Simulation summary

vacant O site in amorphous InGaZnO4 (270 K/ps quench), 168-atom sample no. 2 by r²SCAN + transition-state theory (remark: a learned potential made the glass; not checked against measurements; corrected for the glass's own relaxation) → log10 of the defect diffusion coefficient in cm²/s at 100 °C, with the Fermi level at the CBM and trapping at charge 0 -18.9, log10 of the defect diffusion coefficient in cm²/s at 200 °C, with the Fermi level at the CBM and trapping at charge 0 -15.1, log10 of the defect diffusion coefficient in cm²/s at 300 °C, with the Fermi level at the CBM and trapping at charge 0 -12.5, log10 of the defect diffusion coefficient in cm²/s at 400 °C, with the Fermi level at the CBM and trapping at charge 0 -10.7